[r2SCAN-D4//ωB97X-D3(BJ)] the gas-phase dissociative electron attachment e⁻ + SiF2(NHtBu) → SiF(NHtBu)⁻ + F (remark: not checked against measurements): thermochemical threshold energy at 0 K = 4.85 eV
[PBE0-D3(BJ)//ωB97X-D3(BJ)] the gas-phase dissociative electron attachment e⁻ + GeMe3(SiH3) → GeMe2(SiH3) + CH3⁻ (remark: not checked against measurements): thermochemical threshold energy at 0 K = 3.27 eV
[ωB97M-V//ωB97X-D3(BJ)] gas-phase dissociative ionization e⁻ + Ir(EtCp)(C2H4) → Ir(EtCp) + C2H4⁺ + 2 e⁻ (remark: not checked against measurements): thermochemical threshold energy at 0 K = 13.18 eV
[B2GP-PLYP-D3(BJ)//ωB97X-D3(BJ)] gas-phase dissociative ionization e⁻ + 1-C4F8 → CF3CFCFCF2 + F⁺ + 2 e⁻, parent molecule: octafluoro-1-butene (remark: this method's mean absolute error is over its lab check's limit): thermochemical threshold energy at 0 K = 21.84 eV